Calculated properties

Formula; Symmetry; Case; Theory; Remark; Result
Ca3ZnO; #221; -; PBEsol; -; volume 21.6 Å³ per atom
MgMn2Cr2Te5; #194; -; r2SCAN; the magnetic order is undecided; net magnetic moment 0.00 μB per atom
NaLiTlMgSbSe4; #160; (0001) surface; r2SCAN; -; surface energy 0.18 J/m²
LaCu15CdZn8Ge7S32; #81; -; r2SCAN; -; volume 19.1 Å³ per atom
magnesium hafnate (MgHfO3); #161; -; r2SCAN+U; -; formation energy -3.53 eV per atom
NaLi2Ti8Ga7Al2; #129; -; r2SCAN+rVV10; -; "surface energy of the lowest termination of the easiest face 0.22 J/m²; work function of the lowest termination of the easiest face 2.48 eV"
Ti3Ta18Nb3Hg5Cd; #35; (001) surface; RPBE; on the Hg2Cd side of (001), O next to Cd, H to Nb; energy of H2O's fragments side by side in RPBE 0.26 eV
La2Ti3O9; #165; -; r2SCAN; -; "shear modulus 99 GPa; Young's modulus 253 GPa"
Zr2RhB6; Pbam; -; r2SCAN; -; volume 9.8 Å³ per atom
Ti3H; #164; -; r2SCAN; -; "density 4.47 g/cm³; energy above competing phases 55 meV/atom; cohesive energy 4.25 eV/atom; states at Fermi level 0.69 per eV per atom"
B2SO6; #121; -; r2SCAN+rVV10; -; "shear modulus 50 GPa; Young's modulus 112 GPa"
Tb5Ag2Sb; #140; (112) surface; r2SCAN+rVV10; -; work function 3.12 eV